[HSE06 hybrid DFT] greenockite (cadmium monosulfide), copper interstitial (Cu_i) (remark: a lower state may be missing; this method missed its lab check): highest stable charge = 1 e, lowest stable charge = 0.00 e
[HSE06 hybrid DFT] diamond-cubic Ge (Fd-3m), Pt on Ge's site (remark: a further charge may be stable; this method missed its lab check): highest stable charge = 0.00 e
[HSE06 hybrid DFT] boron nitride (F-43m), yttrium atom occupying a boron lattice site (YB): highest stable charge = 1 e, lowest stable charge = 0.00 e
[DD-RSH-CAM] alpha-tin(II) oxide, hydrogen interstitial (H_i) (remark: a further charge may be stable; this method missed its lab check): highest stable charge = 1 e, lowest stable charge = 0.00 e
[DD-RSH-CAM] CdI2-type hafnium(IV) sulfide, hydrogen interstitial (H_i) (remark: this method missed its lab check): highest stable charge = 1 e, lowest stable charge = -1 e
[DD-RSH-CAM] wurtzite GaN (P63mc), Sr on Ga's site (remark: this method missed its lab check): highest stable charge = 1 e, lowest stable charge = -1 e
[r2SCAN with HSE06 band edges] ordered Sc0.125Al0.875N (Cm), silicon atom occupying a scandium lattice site (SiSc), alloy with ordered site occupancies (remark: a further charge may be stable; this method missed its lab check): highest stable charge = 1 e, lowest stable charge = 0.00 e
[HSE06 hybrid DFT] ordered Ga0.125Al0.875N (Cm), cobalt atom occupying an aluminum lattice site (CoAl), atomically ordered alloy, substitution at the 2a Wyckoff site, 4 neighbouring N atoms, average site–N distance 1.90 Å (remark: this method missed its lab check): highest stable charge = 1 e, lowest stable charge = -1 e
[r2SCAN with HSE06 band edges] ordered PbZr0.5Ti0.5O3 (R3m), fluorine interstitial (F_i) (remark: a lower state may be missing; the guest may have taken a host atom's site; a further charge may be stable): highest stable charge = 1 e
[r2SCAN with HSE06 band edges] diamond cubic elemental silicon (Fd-3m), substitutional cadmium impurity (CdSi) (remark: a further charge may be stable): highest stable charge = 0.00 e
[DD-RSH-CAM] zinc-blende AlP (F-43m), interstitial Na (remark: a lower state may be missing; this method missed its lab check): highest stable charge = 1 e, lowest stable charge = 0.00 e
[DD-RSH-CAM] zinc-blende carborundum, platinum atom occupying a carbon lattice site (PtC): highest stable charge = 2 e, lowest stable charge = 0.00 e
[r2SCAN with HSE06 band edges] B1 magnesium monoxide, selenium atom occupying an oxygen lattice site (SeO) (remark: a further charge may be stable; a charge may not be stable; the carriers may be the host's own): highest stable charge = 4 e
[r2SCAN+rVV10 with HSE06 band edges] 2H-MoSe2 (P63/mmc), As on Mo's site (remark: a charge may not be stable; a further charge may be stable; this method missed its lab check): highest stable charge = 1 e
[r2SCAN+rVV10 with HSE06 band edges] aluminium antimonide (F-43m), zinc interstitial (Zn_i) (remark: a charge may not be stable; a lower state may be missing): highest stable charge = 2 e
[r2SCAN with HSE06 band edges] hexagonal moly disilicide, ruthenium interstitial (Ru_i) (remark: a lower state may be missing; this method missed its lab check): highest stable charge = 0.00 e, lowest stable charge = -2 e
[HSE06 hybrid DFT] 2H-MoS2 (P63/mmc), Na on Mo's site: highest stable charge = 0.00 e
[r2SCAN with HSE06 band edges] ordered Ge0.25Si0.75 (P-4m2), molybdenum atom occupying a silicon lattice site (MoSi), ordered alloy, 1c site with 4 Si nearest neighbors at an average distance of 2.36 Å (remark: a charge may not be stable; this method missed its lab check): highest stable charge = 0.00 e, lowest stable charge = -1 e
[r2SCAN+rVV10 with HSE06 band edges] zinc-blende indium monoantimonide, zinc atom occupying an indium lattice site (ZnIn) (remark: this method missed its lab check): highest stable charge = 0.00 e, lowest stable charge = -1 e
[DD-RSH-CAM] zinc-blende indium monoarsenide (F-43m), germanium atom occupying an arsenic lattice site (GeAs) (remark: a further charge may be stable; this method missed its lab check): highest stable charge = 0.00 e, lowest stable charge = -1 e
[DD-RSH-CAM] yttrium aluminum nitride YAl3N4 (Cm), iron atom occupying an aluminum lattice site (FeAl), atomically ordered alloy, substitution at the 2a Wyckoff site, 4 neighbouring N atoms, average site–N distance 1.96 Å (remark: this method missed its lab check): highest stable charge = 2 e, lowest stable charge = -1 e
[HSE06 hybrid DFT] ordered Hf0.5Zr0.5O2 (P21), titanium atom occupying a zirconium lattice site (TiZr), alloy with ordered site occupancies (remark: the carriers may be the host's own; a charge may not be stable; this method missed its lab check): highest stable charge = 2 e
[dielectric-dependent range-separated hybrid r2SCAN] Sb_S defect in a free-standing 1T-SnS2 monolayer (remark: a further charge may be stable): highest stable charge = 2 e, lowest stable charge = -1 e
[DD-RSH-CAM] bixbyite diindium trioxide, palladium atom occupying an indium lattice site (PdIn), site 8a, first coordination shell 6 × O, average site–O distance 2.18 Å (remark: a further charge may be stable): highest stable charge = 1 e, lowest stable charge = 0.00 e
[HSE06 hybrid DFT] zinc-blende Ge0.5Si0.5, rhenium atom occupying a silicon lattice site (ReSi) (remark: a charge may not be stable): highest stable charge = 1 e
[HSE06 hybrid DFT] α-quartz SiO2 (P3221), Bi on Si's site (remark: a further charge may be stable; this method missed its lab check): highest stable charge = 1 e
[DD-RSH-CAM] rutile germanium(IV) oxide, fluorine atom occupying an oxygen lattice site (FO) (remark: a further charge may be stable; this method missed its lab check): highest stable charge = 1 e, lowest stable charge = 0.00 e
[DD-RSH-CAM] As2Se3 (C2/m), interstitial F (remark: a lower state may be missing; this method missed its lab check): highest stable charge = 1 e, lowest stable charge = -1 e
[r2SCAN with HSE06 band edges] ceria (CeO2) (Fm-3m), Si on Ce's site (remark: a further charge may be stable): highest stable charge = 4 e, lowest stable charge = 0.00 e
[DD-RSH-CAM] α-germanium(II) telluride, manganese interstitial (Mn_i) (remark: a lower state may be missing; a further charge may be stable; this method missed its lab check): highest stable charge = 2 e, lowest stable charge = 0.00 e
[r2SCAN with HSE06 band edges] ordered In0.125Al0.875N (Cm), boron atom occupying an aluminum lattice site (BAl), chemically ordered alloy, 4b site, 4 N neighbors, mean bond length 1.89 Å: highest stable charge = 1 e, lowest stable charge = 0.00 e
[DD-RSH-CAM] wurtzite InN (P63mc), Sb on In's site (remark: a further charge may be stable; this method missed its lab check): highest stable charge = 2 e, lowest stable charge = 0.00 e